Computed values

YScAl2N4 (yttrium scandium aluminum nitride) (space group #5) was studied in SevenNet-0 (machine-learned potential), where its highest Γ-point phonon frequency of the simulation cell equals 701.2 cm^-1 and its ΔE relative to the Pmm2 ordered structure (46% unlike pairs) equals -1.986 meV per atom.